Calculated properties

formula, system, functional, remark, "(d_1,2 − d_bulk)/d_bulk for cation planes numbered from the +P face [%]", "(d_2,3 − d_bulk)/d_bulk for cation planes numbered from the +P face [%]"
"slab model of the orthorhombic Pca21 HfO₂ (111) surface (free-standing, 5 cation layers)", "polar axis c, with 3 HCl taken up on each face per 45 Å² cell", r2SCAN+rVV10, not checked against measurements, -0.1, 0.9